Computed values

When Pt(CH2CHCH2)2 adsorbed on Si-terminated PtSi(011) (axes b < a < c) precovered with 3.8 CH3 per nm² (1.58 nm² surface supercell) is calculated with optB88-vdW//rev-vdW-DF2 (remark: the same calculation in rev-vdW-DF2 missed its lab check on clean surfaces; the layer rearranges into a higher form than its reference, and a lower one may exist), the adsorption energy E_ads (negative = bound) is -2.35 eV and the ΔΔE_ads vs. clean surface (positive = weaker binding) is 1.59 eV.
We ran ωB97M-V//r²SCAN+rVV10 on octafluorocyclobutane adsorbed on GaN(0001), with OH on three in four of the top Ga atoms and H2O on the rest (coverage 0.95 × 10¹⁴ cm⁻², molecular state) (remark: not checked against measurements; the slab has an unscreened polarization field; the surface is metastable, as it has a lower form) and found that its adsorption energy (negative if bound) is -0.38 eV.
When XeF2/bixbyite-In2O3(111) (clean surface) (coverage 0.56 × 10¹⁴ cm⁻², molecular state) is calculated with rev-vdW-DF2//r²SCAN+rVV10 (remark: not checked against measurements; at best metastable, as a reacted form is lower in r2SCAN+rVV10), the adsorption energy (negative if bound) is -0.73 eV.
We ran rev-vdW-DF2//r²SCAN+rVV10 on aniline adsorbed on β-Si3N4(0001) with 6.0 Cl and 6.0 NH per nm² (coverage 0.67 per nm², intact) (remark: not checked against measurements) and found that its adsorption energy (negative if bound) is -0.37 eV.
When SiMe3Cl adsorbed on zinc-blende ZnS(110), with one H2S for each top Zn, a third of them split into SH and H (coverage 0.82 × 10¹⁴ cm⁻², molecular state) is calculated with r²SCAN+rVV10 (remark: not checked against measurements), the adsorption energy (negative if bound) is -0.44 eV.
We ran RPBE-D3//r²SCAN+rVV10 on EtOH adsorbed on α-cristobalite SiO2(101) with 4.9 Si-H per nm² (coverage 0.61 × 10¹⁴ cm⁻², molecular state) (remark: not checked against measurements) and found that its adsorption energy (negative if bound) is -0.31 eV.
When C2H6 on the chlorinated (-111) surface of monoclinic HfO2, carrying 2.3 terminal and 6.9 bridging Cl per nm² (coverage 0.76 × 10¹⁴ cm⁻², molecular state) is calculated with r²SCAN+rVV10 (remark: not checked against measurements), the adsorption energy (negative if bound) is -0.23 eV.
When HCOOH on Ru(10-15) in the presence of preadsorbed acac (1.8 ligands/nm²) (1.69 nm² cell, acac: acetylacetonate) is calculated with rev-vdW-DF2 (remark: this method missed its lab check on clean surfaces), the adsorption energy E_ads (negative = bound) is -1.56 eV.
We ran rev-vdW-DF2 on Ni(CH2CHCH2)2 adsorbed on Si-terminated NiSi2(111) precovered with 5.2 CH3 per nm² (1.15 nm² cell) (remark: this method missed its lab check on clean surfaces) and found that its adsorption energy E_ads (negative = bound) is -1.62 eV and its ΔΔE_ads vs. clean surface (positive = weaker binding) is 1.27 eV.
When MoH2Cp2 adsorbed on Mo(110) precovered with 6.8 O per nm² (1.75 nm² surface supercell) is calculated with r²SCAN+rVV10//rev-vdW-DF2 (remark: the same calculation in rev-vdW-DF2 missed its lab check on clean surfaces; an adsorbate's ring lies on the surface, and has nearly left its metal), the adsorption energy E_ads (negative = bound) is -4.38 eV.
We ran ωB97M-V//r²SCAN+rVV10 on pyridine adsorbed on GaAs(100)-(2×2), ending in As dimers with one H each (coverage 0.78 × 10¹⁴ cm⁻², molecular state) (remark: not checked against measurements) and found that its adsorption energy (negative if bound) is -0.57 eV.
We ran RPBE//rev-vdW-DF2 on Ir(C2H4)2(acac) adsorbed on Ir(111) precovered with 7.4 Si per nm² (1.61 nm² cell, acac: acetylacetonate) (remark: the same calculation in rev-vdW-DF2 missed its lab check on clean surfaces) and found that its adsorption energy E_ads (negative = bound) is -1.16 eV.
When SiH4 adsorbed on Si-terminated TaSi2(10-12) precovered with 15.7 F per nm² (1.53 nm² cell) is calculated with optB88-vdW//rev-vdW-DF2 (remark: the same calculation in rev-vdW-DF2 missed its lab check on clean surfaces; the surface itself rearranges; the layer rearranges into a lower form than its reference; an adsorbed state may be short-lived; it may split as it lands; the layer has a lower arrangement that the search missed; the search may have missed a lower arrangement of the layer; may include a further rebuilding of the surface), the adsorption energy E_ads (negative = bound) is -0.35 eV.
When O2 adsorbed on Rh(111) precovered with 2.5 Me-amd per nm² (1.57 nm² cell, Me-amd: N,N'-dimethylacetamidinate) is calculated with r²SCAN+rVV10//rev-vdW-DF2 (remark: the same calculation in rev-vdW-DF2 missed its lab check on clean surfaces; the slab's lower magnetic state isn't used), the adsorption energy E_ads (negative = bound) is -2.03 eV.
We ran optB88-vdW//rev-vdW-DF2 on TiCpCl3 adsorbed on Al-terminated Al3Ti(110) precovered with 8.6 Cl per nm² (1.4 nm² cell) (remark: the same calculation in rev-vdW-DF2 missed its lab check on clean surfaces; the surface itself rearranges; an adsorbed state may be short-lived; may include a further rebuilding of the surface; the layer is metastable) and found that its adsorption energy E_ads (negative = bound) is -0.76 eV.
We ran r²SCAN+rVV10 on bis(ethylcyclopentadienyl)ruthenium(II) on the clean Cu(100) surface (coverage 0.99 × 10¹⁴ cm⁻², molecular state) (remark: this method missed its lab check; partly dissociated, with a bond stretched by over 18%) and found that its adsorption energy (negative if bound) is -1.41 eV.